At the r2SCAN+rVV10 level, the reaction HfCp(NMe2)3 → Hf(C5H5)(NMe2)2* + NMe2* (opening one of the surface's Si-O bonds; HfCp(NMe2)3 = (cyclopentadienyl)tris(dimethylamido)hafnium) on dehydrated amorphous SiO₂ with 1.4 free OH groups per nm² and strained, exposed Si atoms (in-plane cell area 1.45 nm²) (remark: an unconfirmed saddle; one patch of a glass that a learned potential made; the slab has a lower form) shows a q_Bader of the reacting Si atom at the transition state of 3.29 e, a q_Bader of the reacting O atom at the transition state of -1.60 e, a q_Bader of the reacting Hf atom at the transition state of 2.40 e and a q_Bader of the reacting N atom at the transition state of -1.47 e.
According to r2SCAN+rVV10, the reaction [C5H7O2]* + MoO2Cl2 → Cl* + [C5H7O2]MoO2Cl at a full inhibitor layer of acetylacetone (enol) (bound by Hacac + NH2* → C5H7O2* + NH3; 3.4 per nm²), less one molecule per cell, on a-Si₃N₄ with 4.3 NH₂/nm² and 4.3 NH/nm² (in-plane cell area 1.16 nm²) (remark: one patch of a glass that a learned potential made; the slab has a lower form) has a q_Bader of the reacting Si atom at the transition state of 3.10 e, a q_Bader of the reacting O atom at the transition state of -1.28 e, a q_Bader of the reacting Mo atom at the transition state of 2.56 e and a q_Bader of the reacting Cl atom at the transition state of -0.65 e.